Within r2SCAN, Nb₂O₇Sr₂ in #63 is found to have an enthalpy of formation of -3.20 eV per atom.

Within r2SCAN, ZrGe2O6 in P42/mnm is found to have an enthalpy of formation of -2.35 eV per atom.

Ba3SbBO3 in P63/mmc was studied in r2SCAN, where its enthalpy of formation equals -2.54 eV per atom.

C₂UZr in #166 was studied in r2SCAN, where its enthalpy of formation equals -0.63 eV per atom.

CrRu in #194 was studied in r2SCAN, where its enthalpy of formation equals 0.20 eV per atom.

Within r2SCAN, Ag₅Cu in #123 is found to have an enthalpy of formation of 0.04 eV per atom.

CdS₂O₃·2H₂O in #14 was studied in r2SCAN+rVV10, where its enthalpy of formation equals -1.13 eV per atom.

Within r2SCAN+rVV10, ClCrTe in #59 is found to have an enthalpy of formation of -0.92 eV per atom.

Nb3S2 in I4/mmm was studied in r2SCAN+rVV10, where its enthalpy of formation equals -0.89 eV per atom.

PdSc₂ in #227 was studied in r2SCAN, where its enthalpy of formation equals -0.66 eV per atom.

Fe₄Ge₄Zr₃ in #71 was studied in r2SCAN, where its enthalpy of formation equals -0.48 eV per atom.

Within r2SCAN+U, MnO₄Ta in #2 is found to have an enthalpy of formation of -2.71 eV per atom.